At the r²SCAN level, the (11-20) surface of EuCo2Al9 (P6/mmm) (ending in 2 Al over 2 Al and EuCo2Al3 and, on the other side, ending in 2 Al over EuCo2Al3) shows a surface energy averaged over both terminations of 1.53 J m⁻² and a tensile surface stress averaged over both faces and all in-plane directions of 0.8 N/m.
According to r²SCAN, the tetragonal La3 N3 Ni2 P2 (101) surface (I4/mmm, #139) (terminated by Ni over P and, on the other side, terminated by La over N and La) has a surface energy averaged over both terminations of 1.49 J m⁻² and a tensile surface stress averaged over both faces and all in-plane directions of 0.7 N/m.
At the r²SCAN level, the cubic F6 O6 Sb4 Zn3 (110) surface (I4̄3m, #217) (terminated by F (out of O₂F₂) over Zn₂F₂ and, on the other side, terminated by Sb over O₂F (out of O₂F₂) and ZnSb₂O₂) shows a surface energy averaged over both terminations of 0.56 J m⁻² and a tensile surface stress averaged over both faces and all in-plane directions of 0.5 N/m.
At the r²SCAN level, the rhombohedral Nb7 O21 Sr6 (213̄1) surface (R3̄, #148) (terminated by Sr₆O₇ over Nb₇O₁₄ and, on the other side, terminated by Nb₇O₁₄ over Sr₆O₇) shows a surface energy averaged over both terminations of 1.20 J m⁻² and a tensile surface stress averaged over both faces and all in-plane directions of 1.3 N/m.
According to r2SCAN+rVV10, the monoclinic Bi2 Sb1 Te3 Y6 (001) surface (C2/m, #12) (terminated by a half-occupied layer of Bi over Y) has a surface energy averaged over both terminations of 1.17 J m⁻² and a tensile surface stress averaged over both faces and all in-plane directions of 0.9 N/m.
At the r²SCAN level, the hexagonal Ga1 Hf1 Pd1 (112̄2) surface (P6̄2c, #190) (terminated by a half-occupied layer of Pd over Pd and Ga and, on the other side, terminated by a half-occupied layer of Pd over HfPd) shows a surface energy averaged over both terminations of 1.78 J m⁻² and a tensile surface stress averaged over both faces and all in-plane directions of 1.9 N/m.
According to r2SCAN+rVV10, the orthorhombic As1 Ba1 Mg1 P1 Sr1 (021) surface (Cmc2₁, #36) (terminated by a half-occupied layer of BaSrAs over As and, on the other side, terminated by a half-occupied layer of BaSrAs over SrP) has a surface energy averaged over both terminations of 0.94 J m⁻² and a tensile surface stress averaged over both faces and all in-plane directions of 0.1 N/m.
At the r²SCAN level, the cubic In3 La1 (110) surface (Pm3̄m, #221) (terminated by 2 In over LaIn and, on the other side, terminated by LaIn over 2 In) shows a surface energy averaged over both terminations of 0.86 J m⁻² and a tensile surface stress averaged over both faces and all in-plane directions of 0.6 N/m.
According to r²SCAN, the trigonal Au2 Ba1 Ca1 In2 (0001) surface (P3̄m1, #164) (terminated by AuIn over Ca and, on the other side, terminated by Ba over AuIn) has a surface energy averaged over both terminations of 0.68 J m⁻² and a tensile surface stress averaged over both faces and all in-plane directions of 0.3 N/m.
According to r²SCAN, the hexagonal B4 Ca5 Ni15 (0001) surface (P6₃/mmc, #194) (terminated by Ni over Ca, 3 Ni and 2 B and, on the other side, terminated by Ca over 3 Ni, 2 B, Ca, 3 Ni, CaNi₂, 3 Ni, Ca, 2 B, 3 Ni, Ca, Ni, Ca, 3 Ni and 2 B) has a surface energy averaged over both terminations of 1.31 J m⁻² and a tensile surface stress averaged over both faces and all in-plane directions of 2.0 N/m.
At the r2SCAN+rVV10 level, the monoclinic Ba14 Cu2 In4 N7 (001) surface (P2/m, #10) (terminated by 2 In over In and, on the other side, terminated by 2 Ba over N) shows a surface energy averaged over both terminations of 0.61 J m⁻² and a tensile surface stress averaged over both faces and all in-plane directions of -0.2 N/m.
According to r²SCAN, the monoclinic C3 Cr2 Sm2 (201̄) surface (C2/m, #12) (terminated by Sm over C and, on the other side, terminated by C over Cr) has a surface energy averaged over both terminations of 1.71 J m⁻² and a tensile surface stress averaged over both faces and all in-plane directions of -0.2 N/m.
At the r²SCAN level, the triclinic Ge7 Si25 (110) surface (P1, #1) (terminated by Ge₄Si₄ over GeSi₇ and, on the other side, terminated by Ge₂Si₆ over 8 Si) shows a surface energy averaged over both terminations of 1.36 J m⁻², an energy of the lowest unoccupied surface state below the CBM of 0.73 eV and a tensile surface stress averaged over both faces and all in-plane directions of 0.9 N/m.
According to r²SCAN, the orthorhombic Gd5 La3 O12 (011) surface (I2₁2₁2₁, #24) (terminated by GdO over O and, on the other side, terminated by O over GdO₂ and 2 La) has a surface energy averaged over both terminations of 1.07 J m⁻², an occupied surface-state energy relative to the VBM of 0.21 eV, an energy of the lowest unoccupied surface state below the CBM of 0.59 eV and a tensile surface stress averaged over both faces and all in-plane directions of 0.3 N/m.
According to r2SCAN+rVV10, the orthorhombic Ba3 O1 Sn1 (101) surface (Imma, #74) (terminated by a half-occupied layer of Ba over Ba₂O₂ and, on the other side, terminated by a half-occupied layer of Ba over Ba₂Sn₂) has a surface energy averaged over both terminations of 0.80 J m⁻² and a tensile surface stress averaged over both faces and all in-plane directions of 0.6 N/m.
According to r²SCAN, the rhombohedral Ir3 Sc4 Zn1 (101̄1) surface (R3̄m, #166) (terminated by Sc over Ir, Sc, Ir, Sc and Ir and, on the other side, terminated by Zn over Sc) has a surface energy averaged over both terminations of 1.75 J m⁻² and a tensile surface stress averaged over both faces and all in-plane directions of 1.3 N/m.
At the r²SCAN level, the (001) surface of CuGaSnS4 (I-4) (ending in half a plane of Ga over 2 S) shows a surface energy averaged over both terminations of 0.81 J m⁻², an occupied surface-state energy relative to the VBM of 0.52 eV and a tensile surface stress averaged over both faces and all in-plane directions of 0.3 N/m.
At the r²SCAN level, the hexagonal Mo1 Ru3 (0001) surface (P6̄m2, #187) (terminated by Ru over Ru and Mo and, on the other side, terminated by Ru over Mo) shows a surface energy averaged over both terminations of 2.44 J m⁻² and a tensile surface stress averaged over both faces and all in-plane directions of 2.1 N/m.
At the r2SCAN+U level, the monoclinic As2 O9 Sr2 V1 (101̄) surface (Cc, #9) (terminated by O over O and O and, on the other side, terminated by 2 O over 2 O and Sr₂VOAs₂) shows a surface energy averaged over both terminations of 0.62 J m⁻², an energy of the lowest unoccupied surface state below the CBM of 0.66 eV and a tensile surface stress averaged over both faces and all in-plane directions of 1.3 N/m.
According to r2SCAN+rVV10, the orthorhombic Bi3 Mn1 Rh1 (130) surface (Cmmm, #65) (terminated by Bi over Mn, Bi and Rh and, on the other side, terminated by Bi over Bi and Rh) has a surface energy averaged over both terminations of 0.55 J m⁻² and a tensile surface stress averaged over both faces and all in-plane directions of 0.3 N/m.
At the r²SCAN level, the tetragonal Ge1 Se8 V4 (101) surface (I4̄m2, #119) (terminated by a half-occupied layer of V over 2 Se and, on the other side, terminated by a half-occupied layer of V over Ge) shows a surface energy averaged over both terminations of 0.62 J m⁻² and a tensile surface stress averaged over both faces and all in-plane directions of 0.6 N/m.
According to r²SCAN, the (001) surface of ZrMnIr (Imma) (ending in Zr over 2 Ir and Zr and, on the other side, ending in 2 Mn over Zr) has a surface energy averaged over both terminations of 2.31 J m⁻² and a tensile surface stress averaged over both faces and all in-plane directions of 2.1 N/m.
At the r²SCAN level, the (111) surface of CaRu2Al10 (Cmcm) (ending in CaAl over Al and, on the other side, ending in 2 Al over Al) shows a surface energy averaged over both terminations of 1.62 J m⁻² and a tensile surface stress averaged over both faces and all in-plane directions of 1.2 N/m.
At the r²SCAN level, the (100) surface of Ni2CuAl3 (P4/mmm) (ending in Ni2Cu over 3 Al and, on the other side, ending in 3 Al over Ni2Cu) shows a surface energy averaged over both terminations of 2.31 J m⁻² and a tensile surface stress averaged over both faces and all in-plane directions of 2.1 N/m.